With HSE, we obtain for cesium silver niobium sulfide (Cs2AgNbS4) (space group P-1) an a of 14.46 Å, a b-axis lattice constant of 6.003 Å and a unit cell dimension c of 14.48 Å. With GGA-PBEsol, we obtain for Sb substituting for P (site 1 of 4) in Ga5AlP4As2 (space group Pm) (1 in 8) a calculated largest energy gap near the Fermi level of 0.879 eV and a calculated energy separation between the highest filled and lowest empty states of 0.879 eV.